First-principles data

formula; case; functional; remark; result
a-HfO2 slab with 6.7 surface OH per nm²; "reaction O-H* + Hf(OiPr)4 → O-Hf(OiPr)3* + iPrOH (Hf(OiPr)4 = tetraisopropoxohafnium) at a full inhibitor layer of (dimethylamino)trimethylsilane (bound by SiMe3(NMe2) + H* → SiC3H9* + C2H7N; 2.5 per nm²), less one molecule per cell,, 1.19 nm² cell, gas at 10 Pa"; transition-state theory on ωB97M-V//r²SCAN+rVV10; "not checked against measurements; one patch of a glass that a learned potential made; with estimated vibrations"; log10 of the rate constant of the reaction from the adsorbed state in s⁻¹ (250 °C) 9.8
clean TiN(100); "MoCl5 adsorbed on a full inhibitor layer of phenylphosphonic acid (bound by PhPO3H2 → PC6H6O3* + ½ H2; 4.5 per nm²), 1.78 nm² cell"; rev-vdW-DF2//r²SCAN+rVV10; "not checked against measurements; the adsorbed precursor is ionized, so this holds only at about one per cell"; molecular adsorption energy (negative if bound) -1.49 eV